DFT results

| compound | case | functional | remark | log10 of the desorption rate constant in s⁻¹ (200 °C) | log10 of the desorption rate constant in s⁻¹ (300 °C) | log10 of the desorption rate constant in s⁻¹ (400 °C) |
|---|---|---|---|---|---|---|
| AlH2(N(CH3)2) adsorbed on Al-terminated θ-CuAl2(001) | - | detailed balance with unit sticking on optB88-vdW//rev-vdW-DF2 | the same calculation in rev-vdW-DF2 missed its lab check on binding energies; some starts fell apart, so it may be short-lived | -5.6 | -1.5 | 1.3 |
| adsorbed AlH2Cl on Ir(111) | - | detailed balance with unit sticking on r²SCAN+rVV10//rev-vdW-DF2 | the same calculation in rev-vdW-DF2 missed its lab check on binding energies; a bond is so stretched that an adsorbate may be little more than its pieces | -33.0 | -24.4 | -18.3 |
| adsorbed atomic I on Si-terminated IrSi(011) (cell with b < a < c) | - | detailed balance with unit sticking on optB88-vdW//rev-vdW-DF2 | the same calculation in rev-vdW-DF2 missed its lab check on binding energies | -12.9 | -8.2 | -4.9 |
| Mo(321) with adsorbed cyclo-CH(CH2CH3)CH2CH2CH2CH2CH2 | - | detailed balance with unit sticking on r²SCAN+rVV10//rev-vdW-DF2 | the same calculation in rev-vdW-DF2 missed its lab check on binding energies | 4.7 | 6.9 | 8.4 |
| Al(EtCp)Cl2 adsorbed on Al/Ni-terminated NiAl(110) | - | detailed balance with unit sticking on optB88-vdW//rev-vdW-DF2 | the same calculation in rev-vdW-DF2 missed its lab check on binding energies | -1.7 | 1.6 | 3.9 |
| surface-bound NH3 on silicon-terminated tetragonal MoSi2(112) | - | detailed balance with unit sticking on optB88-vdW//rev-vdW-DF2 | the same calculation in rev-vdW-DF2 missed its lab check on binding energies | 6.8 | 8.2 | 9.2 |
| SiF3I adsorbed on the (010) surface of NiSi with mixed Ni/Si termination (lattice parameters b < a < c) | - | detailed balance with unit sticking on optB88-vdW//rev-vdW-DF2 | the same calculation in rev-vdW-DF2 missed its lab check on binding energies | 11.7 | 12.4 | 12.8 |
| N(CH3)3 adsorbed on the (100) facet of RuAl with Al as the terminating layer | - | detailed balance with unit sticking on r²SCAN+rVV10//rev-vdW-DF2 | the same calculation in rev-vdW-DF2 missed its lab check on binding energies | 6.4 | 8.1 | 9.3 |
| CH3CH(CH3)CH(CH3)CH3/RuSi(110) (CsCl-type, Ru/Si-terminated) | - | detailed balance with unit sticking on optB88-vdW//rev-vdW-DF2 | the same calculation in rev-vdW-DF2 missed its lab check on binding energies | 9.3 | 10.5 | 11.3 |
| SiH4 adsorbed on the (110) facet of Mo5Si3 with Si as the terminating layer | - | detailed balance with unit sticking on RPBE//rev-vdW-DF2 | the same calculation in rev-vdW-DF2 missed its lab check on binding energies; some starts fell apart, so it may be short-lived | 10.7 | 11.6 | 12.2 |
| adsorbed HCN on Ru(10-11) | - | detailed balance with unit sticking on RPBE//rev-vdW-DF2 | the same calculation in rev-vdW-DF2 missed its lab check on binding energies | 0.3 | 3.2 | 5.2 |
| HCHO adsorbed on the (10-12) facet of TaSi2 with Si as the terminating layer | - | detailed balance with unit sticking on RPBE//rev-vdW-DF2 | the same calculation in rev-vdW-DF2 missed its lab check on binding energies; the surface itself rearranges | 6.5 | 8.4 | 9.7 |
| PtF4 adsorbed on Si-terminated PtSi(011) (axes b < a < c) | - | detailed balance with unit sticking on RPBE//rev-vdW-DF2 | the same calculation in rev-vdW-DF2 missed its lab check on binding energies | -30.1 | -21.9 | -16.3 |
| Si3H8 adsorbed on Sc/Si-terminated ScSi(010) (axes c < a < b) | - | detailed balance with unit sticking on RPBE//rev-vdW-DF2 | the same calculation in rev-vdW-DF2 missed its lab check on binding energies; some starts fell apart, so it may be short-lived | 9.2 | 11.1 | 12.4 |
| AlCpCl2 adsorbed on Al-terminated γ-TiAl(110) | - | detailed balance with unit sticking on RPBE//rev-vdW-DF2 | the same calculation in rev-vdW-DF2 missed its lab check on binding energies | 9.4 | 10.8 | 11.7 |
| adsorbed N(CH3)3 on W(110) | - | detailed balance with unit sticking on optB88-vdW//rev-vdW-DF2 | the same calculation in rev-vdW-DF2 missed its lab check on binding energies | 4.1 | 6.3 | 7.8 |
| BHI2 adsorbed on Cu(111) | - | detailed balance with unit sticking on rev-vdW-DF2 | this method missed its lab check on binding energies; some starts fell apart, so it may be short-lived | 10.3 | 11.3 | 12.0 |
| Ta((CH3)3CN)(N(CH3)2)3 adsorbed on N-terminated ε-TaN(10-11) | - | detailed balance with unit sticking on r²SCAN+rVV10//rev-vdW-DF2 | the same calculation in rev-vdW-DF2 missed its lab check on binding energies; some starts fell apart, so it may be short-lived | -25.0 | -16.7 | -10.9 |
| SiCl3I/CoSi(100) with mixed Co/Si termination | - | detailed balance with unit sticking on rev-vdW-DF2 | this method missed its lab check on binding energies | 6.5 | 8.2 | 9.4 |
| Al(C2H5)F2 adsorbed on the (110) facet of Al3Ti with Al as the terminating layer | - | detailed balance with unit sticking on RPBE//rev-vdW-DF2 | the same calculation in rev-vdW-DF2 missed its lab check on binding energies | 6.4 | 8.4 | 9.7 |
| I(ads) on tetragonal WSi2(112), Si-terminated | - | detailed balance with unit sticking on rev-vdW-DF2 | this method missed its lab check on binding energies | -14.9 | -9.9 | -6.4 |
| SiBr3Cl adsorbed on Si-terminated Mo3Si(110) | - | detailed balance with unit sticking on optB88-vdW//rev-vdW-DF2 | the same calculation in rev-vdW-DF2 missed its lab check on binding energies | 10.0 | 11.1 | 11.9 |
| AlH(CH3)Cl/IrAl(110) with mixed Al/Ir termination | - | detailed balance with unit sticking on r²SCAN+rVV10//rev-vdW-DF2 | the same calculation in rev-vdW-DF2 missed its lab check on binding energies; a bond is so stretched that an adsorbate may be little more than its pieces | -18.4 | -12.2 | -7.9 |
| Ni(dmap)2 adsorbed on Ni(111) | dmap: 1-dimethylamino-2-propoxide | detailed balance with unit sticking on rev-vdW-DF2 | this method missed its lab check on binding energies | -6.0 | -1.8 | 1.1 |
| SiCl3N(C(CH3)(NCH3))(CH3) adsorbed on Si-terminated MnP-type RhSi(011) (axes b < a < c) | - | detailed balance with unit sticking on r²SCAN+rVV10//rev-vdW-DF2 | the same calculation in rev-vdW-DF2 missed its lab check on binding energies; a lower, chelated state may have been missed | 3.9 | 6.6 | 8.5 |
| SiCl3CH2CHCH2 adsorbed on Ni-terminated δ-Ni2Si(100) (axes b < a < c) | - | detailed balance with unit sticking on r²SCAN+rVV10//rev-vdW-DF2 | the same calculation in rev-vdW-DF2 missed its lab check on binding energies | -1.9 | 1.7 | 4.2 |
| CpH adsorbed on Si-terminated NiSi2(111) | - | detailed balance with unit sticking on optB88-vdW//rev-vdW-DF2 | the same calculation in rev-vdW-DF2 missed its lab check on binding energies | 3.3 | 5.9 | 7.7 |
| CH3I adsorbed on Si-terminated C54-TiSi2(111) | - | detailed balance with unit sticking on optB88-vdW//rev-vdW-DF2 | the same calculation in rev-vdW-DF2 missed its lab check on binding energies | 9.7 | 10.5 | 11.1 |
| SiClI3 adsorbed on Si-terminated ZrSi2(021) (axes c < a < b) | - | detailed balance with unit sticking on r²SCAN+rVV10//rev-vdW-DF2 | the same calculation in rev-vdW-DF2 missed its lab check on binding energies; some starts fell apart, so it may be short-lived | 10.0 | 11.0 | 11.7 |
| CH3CH(CH3)CH3/Al3Sc(111) with mixed Al/Sc termination | - | detailed balance with unit sticking on r²SCAN+rVV10//rev-vdW-DF2 | the same calculation in rev-vdW-DF2 missed its lab check on binding energies | 11.1 | 11.7 | 12.1 |
| CH2NH adsorbed on Co/Si-terminated CoSi2(110) | - | detailed balance with unit sticking on optB88-vdW//rev-vdW-DF2 | the same calculation in rev-vdW-DF2 missed its lab check on binding energies | -3.2 | 0.3 | 2.8 |
| AlFI2/RhAl(110) with mixed Al/Rh termination | - | detailed balance with unit sticking on RPBE//rev-vdW-DF2 | the same calculation in rev-vdW-DF2 missed its lab check on binding energies; a bond is so stretched that an adsorbate may be little more than its pieces; some starts fell apart, so it may be short-lived | -2.1 | 1.2 | 3.4 |